Computed values

La-Rh-Sn compound La4RhSn in No. 15
functional: DFT (r2SCAN)
permittivity at 633 nm (ε1): -1.1
permittivity at 633 nm (ε2): 22

Sr-Al-Sn compound SrAlSn3 in No. 12
functional: DFT (r2SCAN)
permittivity at 633 nm (ε1): -4.2
permittivity at 633 nm (ε2): 23

Mg-Cu-Zn compound Mg3CuZn8 in No. 160
functional: DFT (r2SCAN)
permittivity at 633 nm (ε1): -23
permittivity at 633 nm (ε2): 45

Mg-Ti-Rh-Pd compound MgTiRhPd in No. 216
functional: DFT (r2SCAN)
permittivity at 633 nm (ε1): 2.2
permittivity at 633 nm (ε2): 16

CaNiPdP2 (calcium nickel palladium phosphide) in No. 119
functional: DFT (r2SCAN)
permittivity at 633 nm (ε1): 1.7
permittivity at 633 nm (ε2): 12

LiMgPdSb (lithium magnesium palladium antimonide) in No. 216
functional: DFT (r2SCAN)
permittivity at 633 nm (ε1): 18
permittivity at 633 nm (ε2): 13

Sr-Pd-Ag compound Sr8Pd3Ag2 in No. 65
functional: DFT (r2SCAN)
permittivity at 633 nm (ε1): -7.4
permittivity at 633 nm (ε2): 9.1

Y-Mg-Au compound Y2MgAu2 in No. 127
functional: DFT (r2SCAN)
permittivity at 633 nm (ε1): -5.9
permittivity at 633 nm (ε2): 9.1

Ca-Cu-Al compound Ca3CuAl4 in No. 59
functional: DFT (r2SCAN)
permittivity at 633 nm (ε1): -3.9
permittivity at 633 nm (ε2): 19

Ba-Ca-Pt-Ga compound Ba2CaPt4Ga3 in No. 115
functional: DFT (r2SCAN)
permittivity at 633 nm (ε1): -3.9
permittivity at 633 nm (ε2): 13

Ag3Se4Te2 in No. 12
functional: r2SCAN+rVV10
permittivity at 633 nm (ε1): 3.7
permittivity at 633 nm (ε2): 12

PrTiGe (praseodymium titanium germanide) in No. 129
functional: DFT (r2SCAN)
permittivity at 633 nm (ε1): 8.1
permittivity at 633 nm (ε2): 17

Ca-Cu-Ga compound CaCu4Ga6 in No. 187
functional: DFT (r2SCAN)
permittivity at 633 nm (ε1): -19
permittivity at 633 nm (ε2): 25

HfZr2As2 (hafnium zirconium arsenide) in No. 127
functional: DFT (r2SCAN)
permittivity at 633 nm (ε1): 1.6
permittivity at 633 nm (ε2): 16

RbKPb2Bi2 in Imm2
functional: r2SCAN+rVV10
permittivity at 633 nm (ε1): -17
permittivity at 633 nm (ε2): 14

ScZr2Co3 in P4/mmm
functional: DFT (r2SCAN)
permittivity at 633 nm (ε1): 11
permittivity at 633 nm (ε2): 16

Mg-Ru-Sn compound Mg2RuSn in No. 194
functional: DFT (r2SCAN)
permittivity at 633 nm (ε1): -2.4
permittivity at 633 nm (ε2): 10

LaRh2PdB in P4/mmm
functional: DFT (r2SCAN)
permittivity at 633 nm (ε1): 14
permittivity at 633 nm (ε2): 27

IrPtB (iridium platinum boride) in No. 11
functional: DFT (r2SCAN)
permittivity at 633 nm (ε1): -9.4
permittivity at 633 nm (ε2): 17

Pd-Au-Sn compound PdAuSn4 in No. 14
functional: DFT (r2SCAN)
permittivity at 633 nm (ε1): -14
permittivity at 633 nm (ε2): 32

Ti-V-Mo-Rh compound TiVMoRh in No. 216
functional: DFT (r2SCAN)
permittivity at 633 nm (ε1): -6.2
permittivity at 633 nm (ε2): 47

Zr-Pt-Au-In compound ZrPtAuIn in No. 216
functional: DFT (r2SCAN)
permittivity at 633 nm (ε1): -1.1
permittivity at 633 nm (ε2): 16

MgGa2 in Cmmm
functional: DFT (r2SCAN)
permittivity at 633 nm (ε1): -42
permittivity at 633 nm (ε2): 25

NbFe4Pt in F-43m
functional: DFT (r2SCAN)
permittivity at 633 nm (ε1): -0.31
permittivity at 633 nm (ε2): 29

La-Au-In compound LaAu3In7 in No. 167
functional: DFT (r2SCAN)
permittivity at 633 nm (ε1): -12
permittivity at 633 nm (ε2): 29

Zr-Zn-Ga compound Zr2ZnGa3 in No. 166
functional: DFT (r2SCAN)
permittivity at 633 nm (ε1): 11
permittivity at 633 nm (ε2): 26

Cu4Zn4Ga in I4/mmm
functional: DFT (r2SCAN)
permittivity at 633 nm (ε1): -18
permittivity at 633 nm (ε2): 17

Mn-Al compound Mn2Al3 in No. 139
functional: DFT (r2SCAN)
permittivity at 633 nm (ε1): -3.3
permittivity at 633 nm (ε2): 26

W-Ru compound WRu3 in No. 59
functional: DFT (r2SCAN)
permittivity at 633 nm (ε1): 0.21
permittivity at 633 nm (ε2): 36

Sc-Zr-Pt compound ScZrPt2 in No. 38
functional: DFT (r2SCAN)
permittivity at 633 nm (ε1): 1.4
permittivity at 633 nm (ε2): 15

Zr-Ta-Ru compound Zr5TaRu6 in No. 71
functional: DFT (r2SCAN)
permittivity at 633 nm (ε1): 5.6
permittivity at 633 nm (ε2): 23

V2Rh6Pt in C2/m
functional: DFT (r2SCAN)
permittivity at 633 nm (ε1): -22
permittivity at 633 nm (ε2): 53